First-principles data

When N on O's site in monoclinic ZrO2 (P21/c) (charge +2, spin 1/2, on the O site with 3 Zr at a mean 2.09 Å, about C1 symmetry, nucleus: Zr with 7 O at 2.03 to 2.29 Å, 3.12 Å from the atom with the most spin) is calculated with DD-PBE0 on HSE06 geometries, the quadrupolar coupling constant of ⁹¹Zr is -34.0 MHz and the net spin within the atom's Voronoi cell is 0.011 electrons.
When a nearest-neighbor V_O–V_O pair in HfZrO4 (Pc, No. 7) (polar orthorhombic phase, Hf and Zr in alternate (001) planes, charge -1, spin 1/2, on the O site with 2 Hf and 2 Zr at a mean 2.19 Å and the O site with 2 Hf and 2 Zr at a mean 2.19 Å, about C1 symmetry, nucleus: Zr with 5 O at 2.12 to 2.28 Å, with the most spin) is calculated with DD-PBE0 on HSE06 geometries (remark: not checked against measurements; this charge is never the stable one), the quadrupolar coupling constant of ⁹¹Zr is -24.9 MHz.